Computed values

DFT-r2SCAN run on Pd1 Pt1 Si2 in P21/m, #11 (remark: +0.72 eV on another face) finished: atomic hydrogen adsorption energy minus CO adsorption energy from the r²SCAN meta-GGA = 0.01 eV